crystal, symmetry, method, high-frequency dielectric constant ε∞ (r2SCAN), expt.
AlLuO3, #194, r2SCAN meta-GGA, 3.59, -
Ba2BrN, #166, r2SCAN meta-GGA, 4.98, -
Be2BO2(BO3), Ima2, r2SCAN meta-GGA, 2.70, -
AlSbTe, #146, r2SCAN meta-GGA, 6.58, -
AuRb, #221, r2SCAN meta-GGA, 5.56, -
defect chalcopyrite CdGa2Se4, -, r2SCAN meta-GGA, 6.55, electronic permittivity 6.7 (in the basal plane)
F6LiRb2Y, #225, r2SCAN meta-GGA, 2.14, -
LiLu2RbS4, #166, r2SCAN meta-GGA, 4.98, -
CuGaI4, #82, r2SCAN meta-GGA, 4.87, -
CdCs2F6Hg, #225, r2SCAN meta-GGA, 2.69, -
AgIO6Zr, #149, r2SCAN meta-GGA, 3.84, -
rock-salt AgBr, #225, r2SCAN meta-GGA, 5.37, electronic permittivity 4.6 (table mostly at 300 K)